Simulation summary

According to RPBE//rev-vdW-DF2, the dissociation of adsorbed SiH2I2 into adsorbed SiHI2 and H on Ni/Si-terminated NiSi(111) at a preadsorbed Si coverage of 2.6 nm⁻² (1.16 nm² surface supercell) (remark: DFT didn't follow the whole path; the reactant is unbound in this method, so this means little) has an activation energy from the adsorbed reactant of 0.50 eV.
At the rev-vdW-DF2 level, the dissociation of adsorbed SiCHCH2 into adsorbed CH2CH and Si on Cu(111) (remark: this method missed its lab check; the saddle has no imaginary mode on a rigid slab) shows an activation energy from the adsorbed reactant of 0.92 eV.
At the RPBE//rev-vdW-DF2 level, the reaction EtCpH* → (EtCp)* + H* on Si-terminated CoSi2(111) (EtCpH: 1-ethylcyclopentadiene) (remark: the reactant is unbound in this method, so this means little) shows an activation energy from the adsorbed reactant of 0.49 eV.
At the r2SCAN+rVV10//rev-vdW-DF2 level, the reaction CH3NC(CH3)(O)NCH3* → CH3NC(CH3)O* + CH3N* on Ru(10-11) (remark: the same calculation in rev-vdW-DF2 missed its lab check) shows an activation energy from the adsorbed reactant of 0.54 eV.
According to RPBE//rev-vdW-DF2, the reaction CH2CHCH2* → CH2CCH2* + H* on Si-terminated IrSi(011) (axes b < a < c) has an activation energy from the adsorbed reactant of 1.41 eV.
At the r2SCAN+rVV10//rev-vdW-DF2 level, loss of one Br atom from adsorbed SiBr3Cl to the surface, forming SiBr2Cl* and Br*, on Si-terminated MoSi2(112) in the tetragonal phase (remark: the same calculation in rev-vdW-DF2 missed its lab check) shows an activation energy from the adsorbed reactant of 0.53 eV and an energy of the activated complex relative to the reactant in the gas phase of -0.02 eV.
According to rev-vdW-DF2, the reaction Ta(CH3)(NH3)Cl2* → Ta(NH3)Cl2* + CH3* on N-terminated ε-TaN(10-11) (remark: this method missed its lab check) has an activation energy from the adsorbed reactant of 0.45 eV.
At the rev-vdW-DF2 level, the reaction SiF3* → SiF2* + F* on W(110) (remark: this method missed its lab check) shows an activation energy from the adsorbed reactant of 0.60 eV.